Mn2SnMoO7 in Cm, +2% biaxial strain in the (001) plane
functional: PBE
remark: doubtful
electron effective mass: 1.75 m_e

ordered ZnSe0.4Te0.6 in R3m, -1% biaxial strain in the (10-10) plane
functional: PBE
electron effective mass: 0.08 m_e

Y2InGaO6 in P-6m2, +3% biaxial strain in the (0001) plane
functional: SCAN
electron effective mass: 0.40 m_e

KLaTi2O6 in Amm2, +2% uniaxial strain along [100], other dimensions held
functional: PBEsol
remark: doubtful
electron effective mass: 0.64 m_e

ordered BiI0.5Br0.5 in Cm, +4.5% shear strain between [100] and [010]
functional: PBE+D3(BJ)
electron effective mass: 0.24 m_e

BaSrHf2O6 in Pmm2, +1% biaxial strain in the (100) plane
functional: r²SCAN
remark: doubtful
electron effective mass: 0.50 m_e

LuBaPI2 in P-6m2, at 6 GPa
functional: rVV10
remark: doubtful
electron effective mass: 1.12 m_e

Sn2GeMgO4, nanosheet, +1.6% uniaxial strain along a shortest lattice vector, other dimensions held
functional: PBEsol
electron effective mass: 0.60 m_e

GaIn2BP4 in Pm
functional: PBE
remark: doubtful: the gap is so narrow that the bands may be inverted
electron effective mass: 0.13 m_e

ordered InTe0.5Se0.5, nanosheet
functional: r²SCAN
electron effective mass: 0.19 m_e

Ge4SSe2Te in Pm
functional: LDA
remark: doubtful
electron effective mass: 0.21 m_e

InGaAl2O6 in R3, +1.5% uniaxial strain along [11-20]
functional: PBE
electron effective mass: 0.29 m_e